Computed values

O6 Sr2 V1 Y1 in C2/m was studied in DFT-r2SCAN, where its closest V–O contact distance equals 1.88 Å, its closest Y–O contact distance equals 2.22 Å and its closest Sr–O contact distance equals 2.53 Å.
Within DFT-r2SCAN, Ga2 La3 Rh4 in C2/m is found to have a closest Rh–Ga contact distance of 2.54 Å and a closest La–Rh contact distance of 2.81 Å.
Pt1 Zn5 Zr1 in P4/mmm was studied in DFT-r2SCAN, where its 400–700 nm absorption cross section per volume of a sphere in water in the small-particle limit equals 17 μm²/μm³ and its 700–1350 nm absorption cross section per volume of a sphere in water in the small-particle limit equals 8.1 μm²/μm³.
NbVWRu in F-43m was studied in DFT-r2SCAN, where its average Nb Bader charge equals 0.95 e, its average V Bader charge equals 0.97 e, its average W Bader charge equals -0.70 e and its average Ru Bader charge equals -1.22 e.